First-principles data

Q: What does TM give for CsI6Tc [R-3m]?
A: The calculated VBM–CBM gap is 0.00 eV.

Task: estimate the SOGGA result for MgGaAlS3Se [P1].
Answer: calculated VBM–CBM gap 2.77 eV

Q: What does r²SCAN+D3(BJ) give for Al2B5GaN8 [P3m1]?
A: The calculated VBM–CBM gap is 0.00 eV.

Task: estimate the ωB97X result for C6H17PN2O5 [P-1].
Answer: calculated VBM–CBM gap 11.17 eV

Task: estimate the DFT-PBEsol result for Ge6Se5Te [C2/m] ((010) in-plane biaxial strain of -2%).
Answer: calculated VBM–CBM gap 0.00 eV

Q: What does M06-2X give for C11H20N2O3 [P1]?
A: The calculated VBM–CBM gap is 8.81 eV.

Q: What does N12-SX give for Cd3S4Se2Zn3 [C2/m] (constrained to the Cd3Sn3S4Se2 lattice)?
A: The calculated VBM–CBM gap is 1.16 eV.

Task: estimate the DFT-HSE06 result for Ag2Au3CuIn4Sn2 [Pmm2].
Answer: calculated VBM–CBM gap 0.00 eV

Q: What does DFT-HSE06 give for ordered Sr0.5Ba0.5O2 [C2] (constrained to the SrCaO4 lattice)?
A: The calculated VBM–CBM gap is 5.32 eV.

Task: estimate the DFT (LDA) result for K2NbO6Ru [Fm-3m].
Answer: calculated VBM–CBM gap 0.00 eV

Task: estimate the vdW-DF3-opt1 result for Ca2NSbZn [P2_1/m] ((100) in-plane biaxial strain of -1%) (remark: doubtful: the gap is so narrow that the bands may be crossed or inverted).
Answer: calculated VBM–CBM gap 0.14 eV

Q: What does HISS give for Ni4Pd3 [Imm2] (ferromagnetically ordered)?
A: The calculated VBM–CBM gap is 0.00 eV.

Task: estimate the DSH result for CH3Cl3Sn [Pnma] (at a pressure of 4 GPa).
Answer: calculated VBM–CBM gap 6.37 eV

Q: What does HSE06+D3(BJ) give for C7H5Br2NO2 [P-1] (+1% uniaxial strain along [010])?
A: The calculated VBM–CBM gap is 3.68 eV.

Task: estimate the mBEEF result for C2InLa6Sb [Fm-3m].
Answer: calculated VBM–CBM gap 0.00 eV

Q: What does DFT-HSE06 give for AlAuGeSe4 [I-4]?
A: The calculated VBM–CBM gap is 1.85 eV.

Task: estimate the r²SCAN+rVV10 result for C15 ZrCo2 [Fd-3m].
Answer: calculated VBM–CBM gap 0.00 eV

Q: What does DFT-HSE06 give for N2STi2 [Cmc2_1] (+1% uniaxial deformation along [001])?
A: The calculated VBM–CBM gap is 2.19 eV.

Q: What does DFT-HSE06 give for Mg3YLu2Ir2Au [Amm2]?
A: The calculated VBM–CBM gap is 0.00 eV.

Q: What does DD-r²SCANH give for C4H6O2S2 [P-1]?
A: The calculated VBM–CBM gap is 5.59 eV.

Q: What does DFT-HSE06 give for Ba2SSeTe2Ti [Immm]?
A: The calculated VBM–CBM gap is 0.00 eV.

Task: estimate the DFT-HSE06 result for BaCl6Ni [R-3m].
Answer: calculated VBM–CBM gap 1.04 eV

Task: estimate the DFT-r2SCAN result for Mo6Nb5Ta [Immm] ((100) in-plane biaxial strain of -1.5%).
Answer: calculated VBM–CBM gap 0.00 eV

Task: estimate the AM05 result for phenacite-type Ge3N4 ([1-100]–[11-20] shear strain: +1.2%).
Answer: calculated VBM–CBM gap 2.35 eV